First-principles data

transition-state theory on HSE06-D3(BJ)//r2SCAN+rVV10 gives the reaction Ge-O-H* + AlMe3 → Ge-O-AlMe2* + CH4 (next cycle's ligand exchange; following O-H* + GeCl4 → O-GeCl3* + HCl and then O-GeCl3* + H2O → O-GeCl2(OH)* + HCl and then O-GeCl2(OH)* + H2O → O-GeCl(OH)2* + HCl and then O-GeCl(OH)2* + H2O → O-Ge(OH)3* + HCl; the grafted Ge is bonded to one O of the surface) on α-cristobalite SiO2(101) with 4.9 single silanols per nm² (1.63 nm² cell) (remark: r2SCAN+rVV10 missed its lab check on barriers) a log10(k/s⁻¹) from the adsorbed state at 100 °C of 7.1, a log10(k/s⁻¹) from the adsorbed state at 200 °C of 8.4, a log10(k/s⁻¹) from the adsorbed state at 300 °C of 9.3 and a log10(k/s⁻¹) from the adsorbed state at 400 °C of 9.8. transition-state theory on r2SCAN+rVV10 predicts that the reaction N-H* + Ti(C5Me5)(OMe)3 → N-Ti(C5Me5)(OMe)2* + MeOH (first ligand exchange) on β-Si3N4(0001) with 6.0 NH2 and 6.0 NH per nm² (1.50 nm² cell) (remark: this method missed its lab check on barriers) has a log10(k/s⁻¹) from the adsorbed state at 100 °C of -4.8, a log10(k/s⁻¹) from the adsorbed state at 200 °C of -1.4, a log10(k/s⁻¹) from the adsorbed state at 300 °C of 0.9 and a log10(k/s⁻¹) from the adsorbed state at 400 °C of 2.5. transition-state theory on r2SCAN+rVV10 gives the etch step (*Ge)GeH3 + HF(g) + H2O(g) → *GeH + GeH3F(g) + H2O(g) (HF breaking the last Ge-Ge back bond, with H2O as the proton's relay) on Ge(111), with one H on each top Ge atom (1.25 nm² cell) (remark: this method missed its lab check on barriers) a log10(k/s⁻¹) for barrier crossing from the adsorbed state at 25 °C of -15.8, a log10(k/s⁻¹) for barrier crossing from the adsorbed state at 250 °C of -4.8 and a log10(k/s⁻¹) for barrier crossing from the adsorbed state at 600 °C of 1.0. transition-state theory on HSE06-D3(BJ)//r2SCAN+rVV10 gives the reaction O-H* + SiH4 → O-SiH3* + H2 (first ligand exchange) on (-111) surface of monoclinic HfO2, hydroxylated with 2.3 terminal and 2.3 bridging OH per nm² (1.31 nm² cell) (remark: r2SCAN+rVV10 missed its lab check on barriers; the saddle may be that of another motion; this method's largest rise lies between other states) a log10(k/s⁻¹) from the adsorbed state at 300 °C of 8.8 and a log10(k/s⁻¹) from the adsorbed state at 400 °C of 9.5. transition-state theory on r2SCAN+rVV10 gives the reaction CH3* + H* → CH4(g) (recombinative desorption) at facing atoms of two dimer rows (Si-CH3 and Ge-H) on Si(001) 2x1 (rest of the surface covered with H) (2.36 nm² cell) (remark: this method missed its lab check on barriers) a decimal log of the per-second rate constant for surmounting the reaction barrier at 400 °C of -6.9, a decimal log of the per-second rate constant for surmounting the reaction barrier at 600 °C of -2.4, a decimal log of the per-second rate constant for surmounting the reaction barrier at 800 °C of 0.5 and a decimal log of the per-second rate constant for surmounting the reaction barrier at 1000 °C of 2.4. transition-state theory on r2SCAN+rVV10 predicts that the reaction SiH2Cl* + H* → SiH2* + HCl(g) (elimination from an adsorbed fragment; the group's Cl leaves with the other site's H, and its Si atom bonds to that site) at an atom of a step's edge and a top atom bonded to it (Si-SiH2Cl and C-H) on 4H-polytype SiC, (000-1) surface with bilayer steps, remaining dangling bonds terminated by H (2.62 nm² cell) (remark: not checked against measurements; the products lie above the transition state) has a log10 of k in 1/s for the activated step at a temperature of 1100 °C of 2.6, a log10 of k in 1/s for the activated step at a temperature of 1350 °C of 4.2 and a log10 of k in 1/s for the activated step at a temperature of 1600 °C of 5.4. transition-state theory on r2SCAN+rVV10 gives the reaction O-H* + O-TaCl4* → (O)2TaCl3* + HCl (later ligand exchange; following O-H* + TaCl5 → O-TaCl4* + HCl; the grafted Ta is bonded to one O of the surface; one surface proton has also moved) on amorphous Ta2O5 with 4.7 OH per nm² (1.27 nm² cell) (remark: this method missed its lab check on barriers; may be largely strain; one patch of a glass that a learned potential made) a log10 of k in 1/s for the activated step at a temperature of 100 °C of 4.9, a log10 of k in 1/s for the activated step at a temperature of 200 °C of 6.4, a log10 of k in 1/s for the activated step at a temperature of 300 °C of 7.4 and a log10 of k in 1/s for the activated step at a temperature of 400 °C of 8.2. transition-state theory on rev-vdW-DF2//r2SCAN+rVV10 predicts that the reaction Al(CH3)2* → AlCH3* + CH3* (decomposition of an adsorbed fragment; the group's CH3 moves to a surface Ga atom that is bonded to its site, and its Al atom bonds to a surface P atom that is two bonds from its site) at two bonded surface atoms (Ga-CH3 and P-Al(CH3)2) on otherwise bare GaP(110) surface (1.25 nm² cell) (remark: r2SCAN+rVV10 missed its lab check on barriers; the surface rearranged as it relaxed) has a log₁₀(k/s⁻¹) from the initial state at 400 °C of 9.7, a log₁₀(k/s⁻¹) from the initial state at 550 °C of 10.2 and a log₁₀(k/s⁻¹) from the initial state at 700 °C of 10.6. transition-state theory on r2SCAN+rVV10 gives the reaction BH3 → BH2* + H* (dissociative adsorption) on unpassivated Cu(111) surface (0.88 nm² cell) (remark: this method missed its lab check on barriers) a log10(k/s⁻¹) from the adsorbed state at 100 °C of 6.2, a log10(k/s⁻¹) from the adsorbed state at 200 °C of 7.7, a log10(k/s⁻¹) from the adsorbed state at 300 °C of 8.6 and a log10(k/s⁻¹) from the adsorbed state at 400 °C of 9.3. transition-state theory on ωB97M-V//r2SCAN+rVV10 predicts that the reaction O-H* + WF6 → O-WF5* + HF (first ligand exchange) on AlN(10-10), with one OH on each top Al and one H on each top N (0.93 nm² cell) (remark: r2SCAN+rVV10 missed its lab check on barriers; other bonds change too; the products lie above the transition state) has a log10(k/s⁻¹) from the adsorbed state at 100 °C of 8.0, a log10(k/s⁻¹) from the adsorbed state at 200 °C of 9.1, a log10(k/s⁻¹) from the adsorbed state at 300 °C of 9.9 and a log10(k/s⁻¹) from the adsorbed state at 400 °C of 10.4. transition-state theory on r2SCAN+rVV10 predicts that the reaction NH2(g) + H* → NH3(g) (abstraction by a radical) at a surface N adatom on H-covered InN(0001)-2×2 with N adatoms (1.30 nm² cell) (remark: this method missed its lab check on barriers; the products lie above the transition state; the surface has already gained unpaired spins) has a log10(k/s⁻¹) from the adsorbed state at 400 °C of 10.3, a log10(k/s⁻¹) from the adsorbed state at 550 °C of 10.9 and a log10(k/s⁻¹) from the adsorbed state at 700 °C of 11.3. transition-state theory on HSE06-D3(BJ)//r2SCAN+rVV10 predicts that the reaction O-H* + AlMe2(OiPr) → O-AlMe(OiPr)* + CH4 (first ligand exchange) on hydroxylated monoclinic ZrO2(-111) surface bearing 4.5 bridging OH per nm² (1.33 nm² cell) (remark: r2SCAN+rVV10 missed its lab check on barriers) has a log10(k/s⁻¹) from the adsorbed state at 100 °C of 5.2, a log10(k/s⁻¹) from the adsorbed state at 200 °C of 6.9, a log10(k/s⁻¹) from the adsorbed state at 300 °C of 8.0 and a log10(k/s⁻¹) from the adsorbed state at 400 °C of 8.8. transition-state theory on HSE06-D3(BJ)//r2SCAN+rVV10 gives the reaction O-H* + In(NMe2)3 → O-In(NMe2)2* + HNMe2 (first ligand exchange) on amorphous InGaZnO4 with 6.9 OH per nm² (1.16 nm² cell) (remark: r2SCAN+rVV10 missed its lab check on barriers; a barrierless path may exist; a higher saddle may lie on the way; a lower path may exist; one patch of a glass that a learned potential made; the products lie above the transition state) a log10(k/s⁻¹) from the adsorbed state at 100 °C of 4.6, a log10(k/s⁻¹) from the adsorbed state at 200 °C of 6.3, a log10(k/s⁻¹) from the adsorbed state at 300 °C of 7.5 and a log10(k/s⁻¹) from the adsorbed state at 400 °C of 8.3. transition-state theory on rev-vdW-DF2//r2SCAN+rVV10 predicts that the reaction O-H* + SiH3Cl → O-SiH3* + HCl (first ligand exchange) on hydroxylated α-Al2O3(0001) surface bearing 15.3 bridging OH per nm² (1.37 nm² cell) (remark: r2SCAN+rVV10 missed its lab check on barriers) has a log10(k/s⁻¹) from the adsorbed state at 300 °C of 6.0 and a log10(k/s⁻¹) from the adsorbed state at 400 °C of 6.8. transition-state theory on HSE06-D3(BJ)//r2SCAN+rVV10 predicts that the reaction GeH3SiH3(g) + H* → GeH3* + SiH4(g) (exchange with a surface group; the molecule's Ge atom gives one of its own H atoms to the leaving group, and takes the surface's) at a surface Si atom on H-covered Si(111) (1.15 nm² cell) (remark: not checked against measurements) has a log10(k/s⁻¹) from the adsorbed state at 800 °C of 6.1. transition-state theory on HSE06-D3(BJ)//r2SCAN+rVV10 predicts that the reaction Te (adatom) + P (top layer) → Te (top layer) + P (adatom) (an adatom's exchange into the top layer) on clean InP(110) (1.47 nm² cell) (remark: not checked against measurements) has a log10 of k in 1/s for the activated step at a temperature of 400 °C of 4.7, a log10 of k in 1/s for the activated step at a temperature of 550 °C of 6.2 and a log10 of k in 1/s for the activated step at a temperature of 700 °C of 7.2. transition-state theory on ωB97M-V//r2SCAN+rVV10 predicts that the reaction C2H5* + H* → C2H6(g) (recombinative desorption) at two bonded surface atoms (In-C2H5 and P-H) on otherwise adsorbate-free InP(110) surface (1.47 nm² cell) (remark: r2SCAN+rVV10 missed its lab check on barriers; a higher saddle may lie on the way) has a log10 of k in 1/s for the activated step at a temperature of 400 °C of -1.2, a log10 of k in 1/s for the activated step at a temperature of 550 °C of 1.4 and a log10 of k in 1/s for the activated step at a temperature of 700 °C of 3.2. transition-state theory on r2SCAN+rVV10 gives the etch step *WO2F + *F → WO2F2(g) (the W is an adatom, and takes F from the terrace) on W(110) at a terrace loading of 0.9 F/nm² (1.13 nm² cell) (remark: not checked against measurements; a higher saddle may lie on the way; the products lie above the transition state; the saddle may be that of another motion) a log10 of the rate constant of the barrier-crossing step at 25 °C, with k in s⁻¹ of 8.5, a log10 of the rate constant of the barrier-crossing step at 250 °C, with k in s⁻¹ of 10.3 and a log10 of the rate constant of the barrier-crossing step at 600 °C, with k in s⁻¹ of 11.2. transition-state theory on r2SCAN+rVV10 predicts that the reaction SiH3* → SiH2* + H* (further dissociation; following SiH3(NiPr2) → SiH3* + NiPr2*; the grafted Si is bonded to one O of the surface) on bare anatase TiO2 (101) slab (1.16 nm² cell) (remark: not checked against measurements) has a log10 of k in 1/s for the activated step at a temperature of 100 °C of -0.1, a log10 of k in 1/s for the activated step at a temperature of 200 °C of 2.5, a log10 of k in 1/s for the activated step at a temperature of 300 °C of 4.3 and a log10 of k in 1/s for the activated step at a temperature of 400 °C of 5.5. transition-state theory on rev-vdW-DF2//r2SCAN+rVV10 predicts that the reaction AsH2C(CH3)3(g) → AsHC(CH3)3* + H* (dissociative adsorption; AsHC(CH3)3 goes to the Ga atom and H to the As atom) at two bonded surface atoms (bare Ga and bare As) on (2×2) reconstruction of clean GaAs(111)A (1.66 nm² cell) (remark: r2SCAN+rVV10 missed its lab check on barriers) has a log10(k/s⁻¹) from the adsorbed state at 400 °C of 4.9, a log10(k/s⁻¹) from the adsorbed state at 550 °C of 6.4 and a log10(k/s⁻¹) from the adsorbed state at 700 °C of 7.4. transition-state theory on rev-vdW-DF2//r2SCAN+rVV10 gives the reaction O-InCl2* + H2O → O-InCl(OH)* + HCl (co-reactant's ligand exchange; following O-H* + InCl3 → O-InCl2* + HCl; the grafted In is bonded to one O and one OH of the surface) on hydroxylated bixbyite In2O3(111) with 3.4 bridging OH/nm² (1.78 nm² cell) (remark: r2SCAN+rVV10 missed its lab check on barriers; a higher saddle may lie on the way; the products lie above the transition state; the saddle may be that of another motion) a log10(k/s⁻¹) from the adsorbed state at 400 °C of 3.6. transition-state theory on rev-vdW-DF2//r2SCAN+rVV10 gives the reaction CH3* + H* → CH4(g) (recombinative desorption) at two neighbouring top atoms (Ga-CH3 and Ga-H) on Al0.5Ga0.5N(0001) with H covering the rest of the surface (H on three top atoms in four, 1.02 nm² cell) (remark: r2SCAN+rVV10 missed its lab check on barriers; one random arrangement of the alloy) a decimal log of the per-second rate constant for surmounting the reaction barrier at 700 °C of 1.8, a decimal log of the per-second rate constant for surmounting the reaction barrier at 900 °C of 3.7 and a decimal log of the per-second rate constant for surmounting the reaction barrier at 1100 °C of 5.1. transition-state theory on r2SCAN+rVV10 predicts that the etch step *RuF2 + *F → RuF3(g) (the Ru is an adatom, and takes F from the terrace) on RuAl(110) with 4.0 F per nm² on its terrace (1.00 nm² cell) (remark: not checked against measurements; a higher saddle may lie on the way; r2SCAN+rVV10's magnetism here may be an artefact; the products lie above the transition state) has a log10 of the rate constant of the barrier-crossing step at 25 °C, with k in s⁻¹ of -5.8, a log10 of the rate constant of the barrier-crossing step at 250 °C, with k in s⁻¹ of 2.3 and a log10 of the rate constant of the barrier-crossing step at 600 °C, with k in s⁻¹ of 6.6. transition-state theory on rev-vdW-DF2//r2SCAN+rVV10 gives the ligand transfer F* + Si(CH3)4 → CH3* + SiF(CH3)3, which hands CH3 to a top Zr atom (originally bonded to 6 F) on amorphous ZrF4 (1.39 nm² cell) (remark: r2SCAN+rVV10 missed its lab check on barriers; one site of one small amorphous model) a log10(k/s⁻¹) from the adsorbed state at 150 °C of -7.7, a log10(k/s⁻¹) from the adsorbed state at 250 °C of -4.1 and a log10(k/s⁻¹) from the adsorbed state at 350 °C of -1.6.